Fe (Im-3m), cleavage through a sheet of Si on Fe sites in the (100) plane, 3.22 Si per nm² or 1 per 4 primitive cells of the plane, neutral cell, cut between atomic planes 1.39 Å apart; GGA-PBEsol (remark: not checked against measurements); change in the work of rigid separation from the pure host value, per silicon atom -0.56 eV; ideal cleavage strength (rigid separation) 39.2 GPa; relative change in peak traction with respect to the pure crystal -4.5 %